DFT results

Ge13C3 (R3m) by GFN1-xTB (tight binding) -> electronic DOS in a window of about ±0.4 eV centered on the Fermi energy 0.110 states/eV per atom
K2InBiCl6 (R3) by MACE-MPA-0 (machine-learned potential) -> Voigt–Reuss–Hill shear modulus 5.02 GPa, VRH-averaged elastic modulus E 13.61 GPa, second-order elastic constant C11 23.38 GPa, second-order elastic constant C12 14.86 GPa, second-order elastic constant C13 12.47 GPa, second-order elastic constant C33 17.87 GPa
FePt6Ni (P4/mmm) by PBEsol+SOC -> net spin moment 0.58 μB per atom
C20H10N2 (P-1), P = 1.5 GPa by r²SCAN+D4 (remark: doubtful: the cell isn't fully relaxed) -> average electron effective mass 2.38 m0
MgSn5O6 (P4mm), under biaxial strain of -2% in the (001) plane by r²SCAN+D3(BJ) (remark: doubtful: the gap is so narrow that the bands may be inverted) -> hole eff. mass (directional harmonic avg.) 1.107 m0
Co4CuSn5 (P4/mmm) by HSE (remark: doubtful: it includes the strain energy of another functional's geometry) -> ΔE_f 0.25 eV/atom
AuCu2GaS4 (P1) by GAM -> electronic DOS in a window of about ±0.4 eV centered on the Fermi energy 0.623 states/eV per atom
ZnHg3P8 (C2/m), -0.75% biaxial strain in the (100) plane by r²SCAN+D3(BJ) -> longest Hg bond length in the first coordination shell 2.486 Å, strain perpendicular to the (100) plane 0.463 %